Simulation summary

zeta-Fe2N-type CV2, (001) surface, 7.5-Å-thick slab by r2SCAN -> electronic density of states near the Fermi level (within about 0.2 eV) 0.559 states/eV per atom
cubic Ba2IrO6 [Fm-3m, #225] by v2-sregTM -> electronic density of states near the Fermi level (within about 0.2 eV) 0.624 states/eV per atom
orthorhombic YNi2Zn [Pmma, #51], (001) surface, 6.5-Å-thick slab by r2SCAN -> electronic density of states near the Fermi level (within about 0.2 eV) 0.592 states/eV per atom
tetragonal Fe3AlSi2 [P4/mmm, #123] by HSE12s -> electronic density of states near the Fermi level (within about 0.2 eV) 0.189 states/eV per atom